compound  symmetry  system  functional  remark  result
monoclinic AlGa4InAs6  #6  -  DFT-HSE06  -  theoretical largest E_g near the Fermi energy 1.176 eV; theoretical gap between the highest occupied and lowest unoccupied levels 1.176 eV
hexagonal Au3Sr7  #186  Ba substitutional on Sr (site 1 of 3), 7.14% Ba doping  mBEEF  -  mean density of states in a window of roughly ±0.4 eV centred on E_F 0.808 states/eV per atom
tetragonal PtRu2Sc3 (110)  #123  film thickness 9.1 Å  DFT-HSE06  doubtful: it includes the strain energy of another functional's geometry  γ_surf 2.01 J/m2
HgMg2S2Se  Cm  -  PET-OMAD-S (machine-learned potential)  -  mean atomic volume 24.5 Å³ per atom
Zn3Se2Te  P63mc  -  DFT-HSE06  -  theoretical E_g^dir 1.560 eV
hexagonal CrSi2  -  vanadium substitutional on Cr, 1/9 substitution  WC  doubtful: the moment doesn't fit the electron count, so bands are partly filled on this k-mesh  cell spin magnetic moment 0.702 Bohr magnetons; maximum atom-resolved spin moment 0.156 Bohr magnetons
MnCoPdNi  P42/mmc  Au substituting for Co, 1 in 8  DFT-PBEsol  -  mean density of states in a window of roughly ±0.4 eV centred on E_F 1.209 states/eV per atom; degree of spin polarisation around E_F -5.11 %; cell spin magnetic moment 43.51 Bohr magnetons; maximum atom-resolved spin moment 3.288 Bohr magnetons
hexagonal Rh6YSi4  #187  Pd substitutional on Rh (4-fold site), 1/18 substitution  OFR2  -  mean density of states in a window of roughly ±0.4 eV centred on E_F 0.368 states/eV per atom